GaNiPd2 in Fm-3m; r²SCAN; absorption of a small sphere in water (400 to 700 nm): 17 μm²/μm³; absorption of a small sphere in water (700 to 1350 nm): 7.0 μm²/μm³